Simulation summary

crystal, system, theory, remark, result
H2O(ads) → OH(ads) + H(ads) on Rh(111) at a PF3 precoverage of 3.0 nm⁻², 1.01 nm² cell, harmonic transition-state theory on optB88-vdW//rev-vdW-DF2, the same calculation in rev-vdW-DF2 missed its lab check on clean surfaces' barriers, "log10(k1/s⁻¹), forward step, T = 200 °C 3.2; log10(k1/s⁻¹), forward step, T = 300 °C 4.8; log10(k1/s⁻¹), forward step, T = 400 °C 5.9; common logarithm of the rate constant of the back reaction in s⁻¹ per site, at 300 °C and unit coverages 5.4; log10 of the unblocked reaction probability per gas-surface encounter at 300 °C (no blocking by the layer) -5.6"
elementary step RuCl2(CO)3* → RuCl(CO)3* + Cl* on Cl-covered Ru(0001) with 3.9 preadsorbed Cl atoms per nm², 1.02 nm² cell, harmonic transition-state theory on r2SCAN+rVV10//rev-vdW-DF2, "the same calculation in rev-vdW-DF2 missed its lab check on clean surfaces' barriers; the layer rearranges into a higher form than its reference, and a lower one may exist; may be too fast, as any rise to the separated fragments isn't counted", "log10(k1/s⁻¹), forward step, T = 200 °C 9.9; log10(k1/s⁻¹), forward step, T = 300 °C 10.2; log10(k1/s⁻¹), forward step, T = 400 °C 10.5"
elementary step CO2* → CO* + O* on O-covered Ir(211) with 5.5 preadsorbed O atoms per nm², 1.09 nm² cell, harmonic transition-state theory on rev-vdW-DF2, this method missed its lab check on clean surfaces' barriers, "log10(k1/s⁻¹), forward step, T = 200 °C 2.2; log10(k1/s⁻¹), forward step, T = 300 °C 3.7; log10(k1/s⁻¹), forward step, T = 400 °C 4.7; common logarithm of the rate constant of the back reaction in s⁻¹ per site, at 300 °C and unit coverages 5.0; log10 of the unblocked reaction probability per gas-surface encounter at 300 °C (no blocking by the layer) -8.3"
HCOOH(ads) → CHOH(ads) + O(ads) on Mo(110) at a CH2CHCHCH2 precoverage of 1.8 nm⁻², 1.12 nm² cell, harmonic transition-state theory on rev-vdW-DF2, "this method missed its lab check on clean surfaces' barriers; the layer has a lower arrangement that the search missed; the barrier may be too high, as the path starts above the reactants' lowest state", "log10(k1/s⁻¹), forward step, T = 200 °C 9.0; log10(k1/s⁻¹), forward step, T = 300 °C 9.8; log10(k1/s⁻¹), forward step, T = 400 °C 10.3; common logarithm of the rate constant of the back reaction in s⁻¹ per site, at 300 °C and unit coverages -2.6"
NH3(a) + O(a) → NH2(a) + OH(a) on Ni2Al3(10-11) (Al-terminated), -, harmonic transition-state theory on optB88-vdW//rev-vdW-DF2, the same calculation in rev-vdW-DF2 missed its lab check on barriers, "log₁₀(k1/s⁻¹), forward step, per site with θ = 1 for each adsorbed reactant, T = 200 °C 8.9; log₁₀(k1/s⁻¹), forward step, per site with θ = 1 for each adsorbed reactant, T = 300 °C 9.4; log₁₀(k1/s⁻¹), forward step, per site with θ = 1 for each adsorbed reactant, T = 400 °C 9.8; common logarithm of the rate constant of the back reaction in s⁻¹ per site, at 300 °C and unit coverages 8.6"